According to PBEsol, CuFeO(PO₄) (C2/c) has a maximum atomic magnetic moment μ_max of 3.53 Bohr magnetons, a magnetization of 0.00 T and a FM stabilisation energy against the most favourable competing order of -179 meV per magnetic atom. At the HSE06 level, CuV₂O₆ (P1̄) shows a computed E_gap of 3.3 eV.